{"compound": "PtPd₂Yb", "space_group": "P4/mmm", "method": "LDA (VWN)", "density of states within about 0.4 eV of the Fermi level [states/eV per atom]": 4.290}
{"compound": "(110)-oriented PdTa surface", "space_group": "P4/mmm", "system": "film 7.9 angstroms in thickness", "method": "HSE06", "density of states within about 0.2 eV of the Fermi level [states/eV per atom]": 0.855}
{"compound": "HfFe4Pd", "space_group": "F-43m", "system": "neutral Pd-on-Hf antisite, 24-atom cell", "method": "HSE12s", "remark": "doubtful: the run may have ended in a false, metastable or unconverged electronic or spin state", "density of states within about 0.4 eV of the Fermi level [states/eV per atom]": 0.522, "spin polarisation near the Fermi level [%]": -43.07, "net spin moment of the cell [μB]": 45.29, "largest spin moment on one atom [μB]": 3.239}
{"compound": "NiSrH₆", "space_group": "R-3m", "system": "V_H×, calculated in a cell of 32 atoms", "method": "PBEsol+SOC", "remark": "doubtful", "computed widest gap near the Fermi level [eV]": 0.296}
{"compound": "Cs2BaCd2O4", "space_group": "C2/m", "system": "(010) surface, 4.0 Å film", "method": "r2SCAN", "surface energy [J/m2]": 0.38}
{"compound": "NbVMo3", "space_group": "Cmcm", "system": "(010) surface, 15.6 Å film", "method": "HSE06", "computed band gap [eV]": 0.00}
{"compound": "ordered Cs₀.₅Rb₀.₅Mg₀.₅Cd₀.₅Sb", "space_group": "Pmm2", "method": "MACE-MPA-0 (machine-learned potential)", "volume [Å³/atom]": 36.7}
{"compound": "Cu₃AsTe₄", "space_group": "I-42m", "system": "Ge_As, 1 of 4 replaced", "method": "HSE12", "density of states within about 0.4 eV of the Fermi level [states/eV per atom]": 0.188}
{"compound": "In3GaAl3N7", "space_group": "Cm", "method": "DD-RSH-CAM", "computed widest gap near the Fermi level [eV]": 2.415, "computed gap between filled and empty levels [eV]": 2.415}
{"compound": "SnY₂CaN", "space_group": "P4/mmm", "system": "Ca_Y×, relative to the pure elements, supercell of 30 atoms", "method": "HSE06", "remark": "doubtful: it includes the strain energy of another functional's geometry", "defect formation energy [eV]": 0.14}
{"compound": "Sr3CaZn4", "space_group": "P4/mmm", "system": "La substituting for Ca, 1 in 4", "method": "r2SCAN", "density of states within about 0.4 eV of the Fermi level [states/eV per atom]": 0.675}
{"compound": "ordered Si₀.₅Ge₀.₁Sn₀.₄", "space_group": "I-4m2", "system": "V_Sn× (site 2 of 2), relative to the pure elements, supercell of 30 atoms", "method": "r2SCAN", "remark": "doubtful: a label or description may not fit the structure that was computed", "defect formation energy [eV]": 2.23}
{"compound": "NiPdPtMo", "space_group": "P4mm", "system": "V_Mo×, relative to the pure elements, supercell of 32 atoms", "method": "optPBE-vdW", "remark": "doubtful: it includes the strain energy of another functional's geometry", "defect formation energy [eV]": 1.80}
{"compound": "cadmium silicon phosphide chalcopyrite", "system": "Be_Cd, 1 of 8 replaced", "method": "SevenNet-0 (machine-learned potential)", "substitution energy [eV]": -0.06}
{"compound": "Bi₂Ni₃Te₂", "system": "thin film exposing the (001) face, thickness t ≈ 12 Å (ordered-cell indices), As substitution at the outermost Bi sites", "method": "PBEsol", "work function [eV]": 4.74}
{"compound": "Zr₄Hf₃CN₆", "space_group": "P1", "method": "mBEEF", "density of states within about 0.4 eV of the Fermi level [states/eV per atom]": 0.289}
{"compound": "C54 TiGe2", "space_group": "Fddd", "method": "PBEsol", "energy of formation [eV/atom]": -0.53}
{"compound": "CdHg2SeTe2", "space_group": "Imm2", "system": "(100) surface, 11.3 Å film", "method": "PBEsol", "computed band gap [eV]": 0.49}
{"compound": "Pt₈Co", "space_group": "I4/mmm", "method": "PBEsol", "lattice constant a [Å]": 8.246, "lattice constant c [Å]": 3.872, "density [g/cm³]": 20.43, "mean distance to the nearest neighbour [Å]": 2.698, "shortest distance between two atoms [Å]": 2.680}
{"compound": "(001)-oriented Ni₄HfP₂ surface", "space_group": "P4₂/mnm", "system": "film 8.8 angstroms in thickness", "method": "r2SCAN", "mean distance to the nearest neighbour [Å]": 2.276, "distance between the film's outermost nuclei [Å]": 7.253, "shortest distance between two atoms [Å]": 2.185}
{"compound": "Zn₂Si₃O₈", "space_group": "C2/m", "system": "V_Zn×, calculated in a cell of 26 atoms", "method": "HSE06", "remark": "doubtful", "computed widest gap near the Fermi level [eV]": 3.754, "net spin moment of the cell [μB]": 2}
{"compound": "AlFe₇", "space_group": "I4/mmm", "system": "Zn_Al, 1 of 4 replaced", "method": "N12", "density of states within about 0.4 eV of the Fermi level [states/eV per atom]": 1.031, "spin polarisation near the Fermi level [%]": 6.78, "net spin moment of the cell [μB]": 57.43, "largest spin moment on one atom [μB]": 2.216}
{"compound": "(001)-oriented Ti₄MgN₅ surface", "space_group": "Immm", "system": "film 14.9 angstroms in thickness", "method": "BEEF-vdW", "computed band gap [eV]": 0.00}
{"compound": "CoRuBaO₅", "space_group": "C2/c", "system": "V_O× (site 1 of 3), relative to the pure elements, supercell of 32 atoms", "method": "PBEsol", "remark": "doubtful", "defect formation energy [eV]": 2.72}
{"compound": "ZnMoO4", "space_group": "C2/m", "system": "F substituting for O (site 3 of 5), 1 in 16", "method": "r2SCAN", "substitution energy [eV]": 0.33}
{"compound": "Ni₄Pt₄Mg", "space_group": "I4/mmm", "method": "LDA", "density of states within about 0.4 eV of the Fermi level [states/eV per atom]": 1.492, "spin polarisation near the Fermi level [%]": -10.08, "largest spin moment on one atom [μB]": 0.172}
{"compound": "(10-10)-oriented Mn₃Zr₃Ge₂Si surface", "space_group": "P-62m", "system": "film 11.3 angstroms in thickness", "method": "r2SCAN", "density of states within about 0.2 eV of the Fermi level [states/eV per atom]": 0.604, "spin polarisation near the Fermi level [%]": 2.33, "largest spin moment on one atom [μB]": 3.833}
{"compound": "(100)-oriented Al₂Ni surface", "space_group": "I4/mmm", "system": "film 8.0 angstroms in thickness", "method": "r2SCAN", "density of states within about 0.2 eV of the Fermi level [states/eV per atom]": 0.598}
{"compound": "ZnCd₅S₄Te₂", "space_group": "P3m1", "system": "Se_Te (site 2 of 2), 1 of 8 replaced", "method": "r2SCAN+rVV10", "substitution energy [eV]": -0.68}
{"compound": "Ir₄MgSr₂Sb₃", "space_group": "C222", "system": "Pt_Ir (site 1 of 3), 1 of 12 replaced", "method": "r2SCAN+SOC", "remark": "doubtful: it includes the strain energy of another functional's geometry", "substitution energy [eV]": -0.32}
{"compound": "pyrite-type SnO2", "space_group": "Pa-3", "system": "Mg substituting for Sn, 1 in 16", "lab value": "SnO2 (P42/mnm): band gap = 3.6 eV (n-type)", "method": "DD-RSH-CAM", "remark": "doubtful: the run may have ended in a false, metastable or unconverged electronic or spin state", "computed widest gap near the Fermi level [eV]": 1.599, "computed gap between filled and empty levels [eV]": 0.000, "largest spin moment on one atom [μB]": 0.329}
{"compound": "Cu₃Ni₄Co", "space_group": "P3m1", "system": "Ag_Cu (next to 3 Co and 9 Cu), x_Ag = 16.7%", "method": "TASK", "density of states within about 0.4 eV of the Fermi level [states/eV per atom]": 0.954, "spin polarisation near the Fermi level [%]": -71.64, "largest spin moment on one atom [μB]": 1.942}